{"formula": "B4 Mg1 Nb1", "sg": "P6/mmm, No. 191", "xc": "r²SCAN", "width of the hyperbolic frequency range [eV]": 0.00, "mean interband ε″ (800–2500 nm)": 9.6}
{"formula": "Cl5 Na1 U1", "sg": "C2/c, No. 15", "xc": "r2SCAN+U", "volume per atom [Å^3/atom]": 31.7}